Crystal; Symmetry; Case; Functional; Remark; Result; measured
ilmenite-type manganese metastannate; R3̄; -1.5% biaxial strain in the (0001) plane; HSE; -; "theoretical minimum direct band gap 2.263 eV; largest on-site spin moment 4.570 Bohr magnetons"; -
Sr2TiHfO6; P4/mmm; -; optB88-vdW; -; atomic volume 13.2 Å³/atom; -
CdLu₂S₄ thiospinel; -; -; GGA-PBEsol; -; enthalpy of formation -1.67 eV per atom; -
Ga₂InN₃; R3; +1.6% uniaxial strain along [0001]; r²SCAN; -; "hole effective mass (harmonic mean over directions) 0.322 m0; E_strain 2.831 meV/atom; uniaxial normal stress (compression negative) 4.556 GPa"; -
2H-aluminum nitride; -; +0.8% uniaxial strain along [11-20]; GGA-PBEsol; -; "lattice parameter a 3.114 Å; c 4.975 Å; ρ_calc 3.241 g/cm^3; nearest-neighbor distance averaged over all atoms 1.893 Å; shortest N–neighbor distance in the first coordination shell 1.893 Å; maximum first-shell bond length around nitrogen 1.905 Å"; "unstrained AlN (2H, P63mc): density = 3.26 g/cm³; unstrained AlN (hP4, P63mc): a = 3.11 Å"
InGa₂AlO₆; R3; -2% uniaxial strain along [11-20]; GGA-PBEsol; -; theoretical minimum direct band gap 2.704 eV; -
CoCuAl; P3m1; -; EAM (force field); doubtful: it relaxed to a cell whose proportions differ from the given one's by over 8%; frequency of the lowest Γ-point optical mode (negative values denote imaginary frequencies) 88.83 cm-1; -
H₃Cu₂O₃Br; R3̄m; -; GGA-PBEsol; -; electronic density of states near the Fermi level (within about 0.4 eV) 0.429 states/eV per atom; -